We ran r2SCAN+U on Mn2O(PO4) (P-1, No. 2) and found that its average Bader volume of Mn is 10.5 Å^3, its average Bader volume of P is 2.8 Å^3 and its average Bader volume of O is 14.2 Å^3.
When Ho2PdGe6 (Amm2, No. 38) is calculated with r2SCAN, the zz component of the Pd electric-field-gradient tensor in its principal axis system is -3.61 ×10²¹ V/m², the palladium electric field gradient (EFG) asymmetry parameter is 0.21, the size of the Pd NMR quadrupolar coupling CQ is 57.6 MHz and the highest zero-field quadrupole resonance frequency of the Pd nuclei is 17.1 MHz.
We ran r2SCAN on LaNiIr2 (R-3m, No. 166) and found that its volume per atom is 17 Å³/atom.
When Ba2Pd3PtIn4 (P-4m2) is calculated with r2SCAN, the ΔEf is -0.7 eV/atom.
When Hf4Se (I-42d) is calculated with r2SCAN, the bulk modulus K is 121 GPa.
We ran r2SCAN+U+rVV10 on Cs3Mn2Br2Cl5 (I4/mmm, No. 139) and found that its minimum manganese–chlorine bond distance d_min is 2.56 Å, its minimum manganese–bromine bond distance d_min is 2.67 Å and its minimum cesium–chlorine bond distance d_min is 3.53 Å.
When (NH4)2PdCl6 (Fm-3m, No. 225) is calculated with r2SCAN+rVV10, the me* is 0.65 m0.
When Ir2CuAl8 (Immm, No. 71) is calculated with r2SCAN, the zz component of the Cu electric-field-gradient tensor in its principal axis system is -2.22 ×10²¹ V/m², the copper electric field gradient (EFG) asymmetry parameter is 0.91, the size of the Cu NMR quadrupolar coupling CQ is 11.8 MHz and the highest zero-field quadrupole resonance frequency of the Cu nuclei is 6.67 MHz.
When Sr4CoSbO8 (Cmmm, No. 65) is calculated with HSE06, the calculated band-gap energy is 3.1 eV.
We ran r2SCAN on InGa6 (P4/nbm, No. 125) and found that its interband contribution to ε2 at 0.5 eV is 201, its interband contribution to ε2 at 0.75 eV is 158, its interband contribution to ε2 at 1 eV is 108, its interband contribution to ε2 at 1.25 eV is 99, its interband contribution to ε2 at 1.5 eV is 67 and its interband contribution to ε2 at 2 eV is 32.
When C12H13NO4 (P-1, No. 2) is calculated with r2SCAN+rVV10, the average Bader volume of C is 9.2 Å^3, the average Bader volume of H is 6.1 Å^3, the average Bader volume of O is 15.9 Å^3 and the average Bader volume of N is 12.7 Å^3.
We ran r2SCAN on ZrCrP (Pnma, No. 62) and found that its stiffness coefficient c11 is 290 GPa, its stiffness coefficient c12 is 105 GPa, its stiffness coefficient c13 is 59.6 GPa, its stiffness coefficient c22 is 271 GPa, its stiffness coefficient c23 is 87.3 GPa and its stiffness coefficient c33 is 267 GPa.